Task: estimate the r2SCAN+rVV10 result for potassium azide (100) with a zinc (0001) overlayer.
Answer: closest atomic contact across the interface 2.31 Å and interface dipole (ID) 0.981 eV

Task: estimate the HSE06 with r2SCAN's spin-orbit shift result for 1L-CaFI/1L-zirconium nitride bromide.
Answer: calculated bandgap of the bottom layer 2.58 eV and calculated bandgap of the top layer 5.25 eV

Q: What does r2SCAN+rVV10 give for Fm-3m LiI(100) on Pm-3m BaSnO3(100)?
A: The work of separation is 1.12 J m-2, the closest atomic contact across the interface is 2.19 Å and the interface dipole (ID) is 1.21 eV.

Q: What does r2SCAN+rVV10 with HSE06 band edges give for 6H SiC(0001)A on F-43m BP(111)B?
A: The Ev(film) - Ev(substrate) is -1.11 eV and the Ec(film) - Ec(substrate) is -0.141 eV.

Q: What does r2SCAN+rVV10 with HSE06 band edges give for Pmmn Ag3Sn(001) on R-3m KPrO2(0001) (remark: this method failed a lab check: a barrier's change between two metals on one substrate; 4f levels left out)?
A: The n-SBH is 4.29 eV and the p-SBH is 0.735 eV.

Task: estimate the r2SCAN+rVV10 with HSE06 band edges result for P42/mnm ZnF2(110) on F-43m InSb(110).
Answer: Ev(film) - Ev(substrate) -4.78 eV and Ec(film) - Ec(substrate) 1.28 eV

Q: What does r2SCAN+rVV10 give for Ca3GeO (121) with a NbIr3 (110) overlayer (remark: this method failed a lab check: work of separation)?
A: The work of separation is 2.57 J m-2.

Task: estimate the HSE06 with spin–orbit coupling result for the interface of gallium arsenide with In0.1875Ga0.8125As0.75P0.25, pseudomorphic on GaAs(001).
Answer: Ec(second layer) - Ec(first layer) -0.0529 eV, Ev(first layer) - Ev(second layer) 0.0629 eV, calculated bandgap of the first layer 1.30 eV and calculated bandgap of the second layer 1.31 eV

Q: What does r2SCAN+rVV10 give for Cmcm YSi(111) on R-3m AgInO2(01-12) (remark: this method failed a lab check: work of separation)?
A: The work of separation is 2.01 J m-2.

Task: estimate the r2SCAN+rVV10 with HSE06 band edges result for lead telluride (111) covered by hexagonal molybdenum disulfide (0001), lattice match 2.
Answer: Ev(film) - Ev(substrate) -0.940 eV and Ec(film) - Ec(substrate) 0.121 eV

Task: estimate the r2SCAN+rVV10 with HSE06 band edges result for Fm-3m HfN(100) on P212121 BaSiO3(001) (remark: this method failed a lab check: a barrier's change between two metals on one substrate).
Answer: n-SBH 0.417 eV and p-SBH 6.04 eV

Q: What does r2SCAN+rVV10 give for SrSi6N8 (110) with a magnesium chloride (0001) overlayer, lattice match 2?
A: The closest atomic contact across the interface is 3.01 Å.